We ran PBEsol on the band of the Si-P stretch of PH2 bonded to Si (mixed with the skeletal bend at Si bonded to C, P and two Si; skeletal bend at CH bonded to three Si; one mode per cell) at the reacting site after the step PH3(g) → PH2* + H* (at the two atoms of one dimer (bare Si and bare C)) on clean Si(001)-2×1 (2.4 nm² cell) (remark: the product may have lower forms; less sure, as it couples to atoms that were held) and found that its harmonic normal-mode frequency is 474 cm⁻¹.
We ran r2SCAN+rVV10 on the band of the umbrella of CH3 bonded to N (4 modes per cell) at the reacting site after the step Hf(NEtMe)4 → Hf(NEtMe)3* + NEtMe* on bare α-quartz SiO2(0001), closed by siloxane bridges (supercell cross-section 1.4 nm²) (remark: such values missed their lab check in r2SCAN+rVV10; the product may have lower forms) and found that its intensity-weighted harmonic frequency ΣI_iω_i/ΣI_i is 1447 cm⁻¹ and its harmonic frequency of the deuterated isotopologue (D replacing H) is 1112 cm⁻¹.